Crystal, Space group, Functional, Result
Sn3BiBa4O12, Im-3m, DFT (r2SCAN), free-carrier plasma frequency 1.92 eV; RMS Fermi velocity 3.65 ×10⁵ m/s; product of resistivity and mean free path 55.7 ×10⁻¹⁶ Ω m²
Ni10NbCa, Pmmm, DFT (r2SCAN), "free-carrier plasma frequency 3.41 eV; RMS Fermi velocity 2.69 ×10⁵ m/s; product of resistivity and mean free path 12.8 ×10⁻¹⁶ Ω m²; ωp,min 2.74 eV; maximum plasma frequency 3.99 eV; resistivity scaling figure of merit ρλ for the best axis 9.40 ×10⁻¹⁶ Ω m²"
ThAm2O6, P-3m1, DFT (r2SCAN), "free-carrier plasma frequency 1.85 eV; RMS Fermi velocity 1.75 ×10⁵ m/s; product of resistivity and mean free path 26.3 ×10⁻¹⁶ Ω m²; ωp,min 0.49 eV; maximum plasma frequency 2.24 eV; resistivity scaling figure of merit ρλ for the best axis 18.2 ×10⁻¹⁶ Ω m²"
Pt2Rh3Fe2, Cmmm, DFT (r2SCAN), "free-carrier plasma frequency 5.54 eV; RMS Fermi velocity 4.21 ×10⁵ m/s; product of resistivity and mean free path 7.71 ×10⁻¹⁶ Ω m²; ωp,min 2.38 eV; maximum plasma frequency 6.67 eV; resistivity scaling figure of merit ρλ for the best axis 5.57 ×10⁻¹⁶ Ω m²"
PdAgTe4, P2/m, r2SCAN+rVV10, "free-carrier plasma frequency 5.48 eV; RMS Fermi velocity 8.04 ×10⁵ m/s; product of resistivity and mean free path 14.0 ×10⁻¹⁶ Ω m²; ωp,min 3.58 eV; maximum plasma frequency 6.36 eV; resistivity scaling figure of merit ρλ for the best axis 10.9 ×10⁻¹⁶ Ω m²"
Ga5RuY, P4/mmm, DFT (r2SCAN), "free-carrier plasma frequency 4.87 eV; RMS Fermi velocity 7.28 ×10⁵ m/s; product of resistivity and mean free path 15.5 ×10⁻¹⁶ Ω m²; ωp,min 4.49 eV; maximum plasma frequency 5.05 eV; resistivity scaling figure of merit ρλ for the best axis 14.1 ×10⁻¹⁶ Ω m²"
In4PtMg, Cmcm, DFT (r2SCAN), "free-carrier plasma frequency 4.83 eV; RMS Fermi velocity 8.58 ×10⁵ m/s; product of resistivity and mean free path 19.2 ×10⁻¹⁶ Ω m²; ωp,min 3.93 eV; maximum plasma frequency 5.75 eV; resistivity scaling figure of merit ρλ for the best axis 14.5 ×10⁻¹⁶ Ω m²"
Y2HfP3, I4/mmm, DFT (r2SCAN), "free-carrier plasma frequency 4.49 eV; RMS Fermi velocity 8.27 ×10⁵ m/s; product of resistivity and mean free path 20.8 ×10⁻¹⁶ Ω m²; ωp,min 4.41 eV; maximum plasma frequency 4.64 eV; resistivity scaling figure of merit ρλ for the best axis 20.5 ×10⁻¹⁶ Ω m²"
Au4MgY3, R-3m, DFT (r2SCAN), "free-carrier plasma frequency 4.33 eV; RMS Fermi velocity 5.98 ×10⁵ m/s; product of resistivity and mean free path 16.8 ×10⁻¹⁶ Ω m²; ωp,min 4.00 eV; maximum plasma frequency 4.48 eV; resistivity scaling figure of merit ρλ for the best axis 15.6 ×10⁻¹⁶ Ω m²"
Ni8Mg3Ca, R3m, DFT (r2SCAN), "free-carrier plasma frequency 3.49 eV; RMS Fermi velocity 2.86 ×10⁵ m/s; product of resistivity and mean free path 13.3 ×10⁻¹⁶ Ω m²; ωp,min 3.17 eV; maximum plasma frequency 3.65 eV; resistivity scaling figure of merit ρλ for the best axis 12.4 ×10⁻¹⁶ Ω m²"
ZnCu2NiSc4, R-3m, DFT (r2SCAN), "free-carrier plasma frequency 4.60 eV; RMS Fermi velocity 4.87 ×10⁵ m/s; product of resistivity and mean free path 11.6 ×10⁻¹⁶ Ω m²; ωp,min 4.39 eV; maximum plasma frequency 4.69 eV; resistivity scaling figure of merit ρλ for the best axis 11.2 ×10⁻¹⁶ Ω m²"
IrFeTi4, P4/mmm, DFT (r2SCAN), "free-carrier plasma frequency 3.70 eV; RMS Fermi velocity 3.34 ×10⁵ m/s; product of resistivity and mean free path 12.4 ×10⁻¹⁶ Ω m²; ωp,min 2.75 eV; maximum plasma frequency 4.09 eV; resistivity scaling figure of merit ρλ for the best axis 10.1 ×10⁻¹⁶ Ω m²"
Au3PdCa4, I4/mmm, DFT (r2SCAN), "free-carrier plasma frequency 5.92 eV; RMS Fermi velocity 7.16 ×10⁵ m/s; product of resistivity and mean free path 11.0 ×10⁻¹⁶ Ω m²; ωp,min 5.91 eV; maximum plasma frequency 5.95 eV; resistivity scaling figure of merit ρλ for the best axis 10.8 ×10⁻¹⁶ Ω m²"
In2Rh4NiMg, P4/mmm, DFT (r2SCAN), "free-carrier plasma frequency 3.98 eV; RMS Fermi velocity 5.67 ×10⁵ m/s; product of resistivity and mean free path 22.2 ×10⁻¹⁶ Ω m²; ωp,min 3.77 eV; maximum plasma frequency 4.09 eV; resistivity scaling figure of merit ρλ for the best axis 20.6 ×10⁻¹⁶ Ω m²"
Al5Y4Ca, P4/mmm, DFT (r2SCAN), "free-carrier plasma frequency 3.42 eV; RMS Fermi velocity 5.15 ×10⁵ m/s; product of resistivity and mean free path 24.2 ×10⁻¹⁶ Ω m²; ωp,min 2.61 eV; maximum plasma frequency 3.76 eV; resistivity scaling figure of merit ρλ for the best axis 19.6 ×10⁻¹⁶ Ω m²"
CaY2Pd3, P4/mmm, DFT (r2SCAN), "free-carrier plasma frequency 5.53 eV; RMS Fermi velocity 7.01 ×10⁵ m/s; product of resistivity and mean free path 12.0 ×10⁻¹⁶ Ω m²; ωp,min 5.52 eV; maximum plasma frequency 5.54 eV; resistivity scaling figure of merit ρλ for the best axis 11.7 ×10⁻¹⁶ Ω m²"
PtZn2In, P63/mmc, DFT (r2SCAN), "free-carrier plasma frequency 6.30 eV; RMS Fermi velocity 10.9 ×10⁵ m/s; product of resistivity and mean free path 13.8 ×10⁻¹⁶ Ω m²; ωp,min 4.86 eV; maximum plasma frequency 6.91 eV; resistivity scaling figure of merit ρλ for the best axis 11.8 ×10⁻¹⁶ Ω m²"
Cr2MnTl2Te6, C2/m, r2SCAN+rVV10, "free-carrier plasma frequency 1.93 eV; RMS Fermi velocity 3.45 ×10⁵ m/s; product of resistivity and mean free path 49.2 ×10⁻¹⁶ Ω m²; ωp,min 1.54 eV; maximum plasma frequency 2.20 eV; resistivity scaling figure of merit ρλ for the best axis 40.7 ×10⁻¹⁶ Ω m²"
Zn5Pd6Ni, Cmmm, DFT (r2SCAN), "free-carrier plasma frequency 4.03 eV; RMS Fermi velocity 5.35 ×10⁵ m/s; product of resistivity and mean free path 18.2 ×10⁻¹⁶ Ω m²; ωp,min 2.89 eV; maximum plasma frequency 5.16 eV; resistivity scaling figure of merit ρλ for the best axis 12.2 ×10⁻¹⁶ Ω m²"
ordered PdIn0.75Ga0.25, P4/mmm, DFT (r2SCAN), "free-carrier plasma frequency 7.13 eV; RMS Fermi velocity 9.89 ×10⁵ m/s; product of resistivity and mean free path 9.89 ×10⁻¹⁶ Ω m²; ωp,min 6.48 eV; maximum plasma frequency 7.43 eV; resistivity scaling figure of merit ρλ for the best axis 9.09 ×10⁻¹⁶ Ω m²"
Ti3GeC, Cmcm, DFT (r2SCAN), "free-carrier plasma frequency 3.79 eV; RMS Fermi velocity 3.52 ×10⁵ m/s; product of resistivity and mean free path 12.8 ×10⁻¹⁶ Ω m²; ωp,min 2.71 eV; maximum plasma frequency 5.10 eV; resistivity scaling figure of merit ρλ for the best axis 7.27 ×10⁻¹⁶ Ω m²"
IrFe3Nb2, P6_3/mmc, DFT (r2SCAN), "free-carrier plasma frequency 2.15 eV; RMS Fermi velocity 1.73 ×10⁵ m/s; product of resistivity and mean free path 19.9 ×10⁻¹⁶ Ω m²; ωp,min 2.10 eV; maximum plasma frequency 2.24 eV; resistivity scaling figure of merit ρλ for the best axis 17.9 ×10⁻¹⁶ Ω m²"
GaLaP, C2/m, r2SCAN+rVV10, "free-carrier plasma frequency 4.52 eV; RMS Fermi velocity 8.58 ×10⁵ m/s; product of resistivity and mean free path 22.3 ×10⁻¹⁶ Ω m²; ωp,min 2.62 eV; maximum plasma frequency 5.21 eV; resistivity scaling figure of merit ρλ for the best axis 17.2 ×10⁻¹⁶ Ω m²"
VZn2In, P4/mmm, DFT (r2SCAN), "free-carrier plasma frequency 3.04 eV; RMS Fermi velocity 4.09 ×10⁵ m/s; product of resistivity and mean free path 24.0 ×10⁻¹⁶ Ω m²; ωp,min 2.78 eV; maximum plasma frequency 3.51 eV; resistivity scaling figure of merit ρλ for the best axis 19.7 ×10⁻¹⁶ Ω m²"